Calculated properties

Formula & Symmetry & Method & Remark & Energy of mixing from Ba3In2O6 and Ba3Al2O6 in the I4/mmm structure [meV/atom] \\
\hline
orthorhombic Ba₆Al₃InO₁₂ & Amm2, no. 38 & MACE-MPA-0 (machine-learned potential) & doubtful: the cell and its end members may not have kept one structure & 1.841 \\
orthorhombic Ba₆AlIn₃O₁₂ & Amm2, no. 38 & DFT-LDA & doubtful: it includes the strain energy of another functional's geometry & 5.444 \\